Simulation summary

1. hexagonal La2O3 (P-3m1), carriers: both: full matrix elements in PBEsol, on HSE06's bands electron mobility μ$_{e}$ (full matrix elements) 14 cm² V⁻¹ s⁻¹, μ$_{p}$ (full-matrix-element calculation) 3 cm² V⁻¹ s⁻¹
2. hexagonal Re$_{2}$Y (P6$_{3}$/mmc): r²SCAN formation energy from the elements -0.2 eV atom⁻¹ [observed: formation enthalpy -32.45 kcal/mol, or -0.4691 eV/atom (298 K)]
3. tetragonal Bi$_{2}$Pb$_{5}$Hg (I4/mmm): r2SCAN+rVV10 formation energy from the elements 0.0 eV atom⁻¹
4. hexagonal AlBaGe (P6$_{3}$/mmc): rev-vdW-DF2 crystallographic density D$_{x}$ 4.69 g/cm³, DOS(E$_{F}$) 0.52 per eV per atom
5. orthorhombic BiLiS$_{2}$ (Pnma): r²SCAN calculated E$_{g}$^dir 2.03 eV
6. Heusler SnNi$_{2}$Lu (Fm$\bar{3}$m): r2SCAN+rVV10, for the best-conducting or the mean polarisation (remark: above a zero of ε1 at 1.25 eV that is too damped to count) first plasmon energy E$_{p}$ (best-conducting or mean polarisation) 15.00 eV
7. clinopyroxene MgGeO$_{3}$: r²SCAN electron density-of-states effective mass 0.38 mₑ, lightest principal electron mass 0.37 mₑ, electron effective mass in the heaviest direction 0.41 mₑ, energy of the next band above the CBM at the same k-point, relative to the CBM 2.24 eV, hole density-of-states effective mass 3.18 mₑ, smallest principal effective mass of holes 0.94 mₑ
8. tetragonal AgFeNa$_{2}$As$_{2}$ (P$\bar{4}$m2): r²SCAN separation ΔE between the top valence band and the next lower band at the hole band edge 0.43 eV, minimum energy separation to the next conduction band for states near the CBM 0.04 eV, minimum energy spacing between the highest and second-highest valence bands near the band edge 0.36 eV
9. tetragonal NbZr$_{2}$Si (I$\bar{4}$): r²SCAN E$_{hull}$ (compound itself excluded from the hull) 110 meV/atom, DOS(E$_{F}$) 0.60 per eV per atom
10. rhombohedral ordered Sr$_{0.5}$Ca$_{0.5}$O (R$\bar{3}$m): HSE06 net magnetization 0.0 μB/atom
11. tetragonal Ga$_{2}$BeTe$_{4}$ (I$\bar{4}$): r2SCAN+rVV10 (remark: without LO-TO splitting) highest-frequency Γ mode without LO–TO splitting 454 1/cm
12. CaMnSn (P4/nmm): HSE06 calculated band gap 0.5 eV
13. trigonal Nb$_{2}$Sn$_{3}$CdBa$_{6}$O$_{18}$ (P$\bar{3}$m1): r²SCAN rigidity modulus 84 GPa, tensile modulus 211 GPa
14. Ba2Mg(BO3)2 (R-3m): HSE06 ion-clamped dielectric constant 3.17, frequency of the softest optical mode at the Brillouin-zone center 49 1/cm, maximum phonon frequency ω$_{max}$ at Γ (with NAC) 1355 1/cm
15. tetragonal Ta$_{3}$Ca$_{4}$KS$_{12}$ (I$\bar{4}$2d): r²SCAN calculated Kane parameter E$_{p}$ for the transition across the lowest direct bandgap 0.42 eV
16. YNb3S6 (R32): r²SCAN crystallographic density D$_{x}$ 4.62 g/cm³, E$_{hull}$ (compound itself excluded from the hull) 18 meV/atom, E$_{coh}$ 5.74 eV atom⁻¹
17. rhombohedral Ca$_{3}$Li$_{2}$Ge$_{2}$Te$_{6}$ (R$\bar{3}$m): r2SCAN+rVV10 frequency of the softest optical mode at the Brillouin-zone center 33 1/cm, maximum phonon frequency ω$_{max}$ at Γ (with NAC) 359 1/cm, average polar-mode frequency ⟨ω⟩ 40 1/cm
18. orthorhombic In$_{3}$Ca$_{2}$I$_{7}$ (Immm): HSE06 calculated E$_{g}$^dir 1.52 eV
19. cubic BeLiSb (F$\bar{4}$3m): HSE06 net magnetization 0.0 μB/atom
20. monoclinic ZnNa$_{2}$I$_{4}$ (P2$_{1}$): PBE volume 42 Å^3/atom
21. RbBiMo2O8 (Pccm): r2SCAN, averaged at 300 K direction-averaged hole mass 0.97 mₑ
22. monoclinic VCs$_{2}$OF$_{5}$ (Cm): r²SCAN calculated Kane parameter E$_{p}$ for the transition across the lowest direct bandgap 0.00 eV
23. orthorhombic GaAuO$_{3}$ (Pmma): HSE06 calculated band gap 2.7 eV
24. rock salt CsH (Fm$\bar{3}$m): DD-RSH-CAM with spin-orbit coupling offset of the lowest direct gap above the band gap calculated with DD-RSH-CAM 0.00 eV
25. tetragonal BiLiSe$_{2}$ (I4$_{1}$/amd): r2SCAN+rVV10 formation energy from the elements -0.8 eV atom⁻¹
26. tetragonal Al$_{2}$GaLu (P4/mmm): PBEsol square-wire resistivity ρ (w = 8 nm, T = 300 K) 22.6 μΩ-cm
27. Fe2P-type BaCl$_{2}$: r2SCAN+rVV10 wavenumber of the softest optical phonon 47 1/cm, maximum phonon frequency ω$_{max}$ at Γ (with NAC) 231 1/cm, combined spectral width of the hyperbolic regions 73 1/cm
28. tetragonal TlNaI$_{2}$ (I4/mcm), element: Tl: PBEsol, harmonic lowest zone-centre optic phonon wavenumber calculated with PBEsol (negative when imaginary) 25 1/cm, PBEsol maximum zone-center phonon frequency without the nonanalytic term 156 1/cm, PBEsol frequency of the softest cell-doubling mode (negative values denote imaginary modes) 6 1/cm, largest imaginary phonon frequency from PBEsol (shown as negative, 0 if none) 0 1/cm, maximum phonon frequency (PBEsol) 171 1/cm, ⟨ω$_{ph}$⟩ from PBEsol 67 1/cm
29. trigonal GaInPS (P$\bar{3}$m1): DD-RSH-CAM with spin-orbit coupling offset of the lowest direct gap above the band gap calculated with DD-RSH-CAM 0.04 eV
30. AgGaBr4 (I41/a): r2SCAN, of the electrons alone, at long wavelengths optical anisotropy Δn 0.087, refractive index 1.895
31. hexagonal ZrCl$_{2}$ (P6$_{3}$/mmc): HSE06+D3 net magnetization 0.0 μB/atom
32. tetragonal Zn$_{2}$BaS$_{3}$ (P$\bar{4}$m2): r²SCAN formation energy from the elements -1.4 eV atom⁻¹